At the r2SCAN level, the (001) face of Nb₇Pd₄Pt₁₂Au₄ (No. 8) shows a specific surface energy of 1.03 J m-2.
According to r2SCAN, the (111) face of Ni₂RhGe₃ (No. 65) (no spin) has a specific surface energy of 1.40 J m-2.
At the r2SCAN level, the (104) face of Sc₂NiGa₂ (No. 38) (no spin) shows a specific surface energy of 1.27 J m-2.
According to r2SCAN+rVV10, the (201) surface of InI (Cmcm) has a specific surface energy of 0.25 J m-2.
According to r2SCAN+rVV10, the (0001) face of ThZr₂ (No. 191) has a specific surface energy of 1.82 J m-2.
At the r2SCAN level, the (211) surface of Ti6Co7Al16 (Fm-3m) shows a specific surface energy of 2.14 J m-2.
According to r2SCAN+rVV10, the (100) face of PbLa₃Sb₄Se₄S₈ (No. 6) has a specific surface energy of 0.42 J m-2.
At the r2SCAN level, the (111̄) face of TlDy₁₅O₂₃(O₂) (No. 1) shows a specific surface energy of 1.04 J m-2.
At the r2SCAN+rVV10 level, the (101) face of Sr₄SnTeSe (No. 24) (remark: may be polar) shows a specific surface energy of 0.66 J m-2.
According to r2SCAN, the (021) face of Mg₂WMoN₄ (No. 59) has a specific surface energy of 2.97 J m-2.
At the r2SCAN+rVV10 level, the (041) face of Cs₂PtGe₂ (No. 63) (remark: perhaps lowered by a distortion) shows a specific surface energy of 0.30 J m-2.
At the r2SCAN level, the (0001) face of Lu₈Zr₇N₆ (No. 160) shows a specific surface energy of 1.25 J m-2.
According to r2SCAN, the (100) face of Cu3Au-type MnNi₃ has a specific surface energy of 2.48 J m-2.
According to r2SCAN, the (111) surface of LiPa3O8 (Pm-3m) has a specific surface energy of 0.76 J m-2.
At the r2SCAN+rVV10 level, the (116) face of Al₃SbP₂ (No. 115) shows a specific surface energy of 0.89 J m-2.
At the r2SCAN level, the (111) face of Th3P4-type Pa₃As₄ shows a specific surface energy of 1.20 J m-2.
According to r2SCAN, the (101) surface of ZrGaAl2 (I4/mmm) has a specific surface energy of 1.57 J m-2.
According to r2SCAN+rVV10, the (0001) face of Nb₅S₈ (No. 149) has a specific surface energy of 0.23 J m-2.
According to r2SCAN+rVV10, the (13̄0) face of Pb₆Y₂HfSn₂Te₁₃ (No. 2) has a specific surface energy of 0.39 J m-2.
At the r2SCAN+rVV10 level, the (110) face of K₃NaSn₂Se (No. 227) shows a specific surface energy of 0.39 J m-2.
At the r2SCAN level, the (201) face of Ta₂Co₂GeSi (No. 115) (no spin) (remark: may be polar) shows a specific surface energy of 2.90 J m-2.
At the r2SCAN level, the (100) face of LiBa₂InTe₃ (No. 64) shows a specific surface energy of 0.23 J m-2.
At the r2SCAN level, the (110) surface of Hf4Pt4InSb3 (P-43m) shows a specific surface energy of 1.14 J m-2.
According to r2SCAN+rVV10, the (001) face of Cs₂Sc₄O₇ (No. 12) has a specific surface energy of 0.33 J m-2.
According to r2SCAN, the (210) face of Sm₅NiBi₂ (No. 55) (no spin) has a specific surface energy of 0.92 J m-2.
According to r2SCAN+rVV10, the (001) face of Sr₁₆Ge₃As₂Te₇ (No. 1) (remark: may be polar) has a specific surface energy of 0.66 J m-2.
At the r2SCAN level, the (010) face of BiPdO₄ (No. 65) shows a specific surface energy of 0.91 J m-2.
According to PBEsol, the (001) surface of Ta3NbSi2 (Cmmm) has a specific surface energy of 2.96 J m-2.
At the r2SCAN level, the (0001) face of KSc₆Zr₂N₉ (No. 164) (remark: may be polar) shows a specific surface energy of 2.19 J m-2.
According to r2SCAN, the (112̄1) face of 6H-GaAs has a specific surface energy of 0.79 J m-2. In experiments on GaAs (F-43m), the surface energy is 0.87 J/m² ((110) face, fracture energy, fracture experiments).
At the r2SCAN level, the (011̄3) face of Ti₃Zn₂N₂ (No. 164) shows a specific surface energy of 1.48 J m-2.
At the r2SCAN level, the (100) face of YB₆ (No. 221) shows a specific surface energy of 2.11 J m-2.